| crystal | space group | theory | remark | excess enthalpy over a mechanical mixture of P3m1 AgZnGa and P3m1 AgZnIn [meV per atom] |
|---|---|---|---|---|
| trigonal Ag4Zn4InGa3 | P3m1, trigonal | PET-MAD-S 1.6 (machine-learned potential) | doubtful: the cell and its end members may not have kept one structure | 6.016 |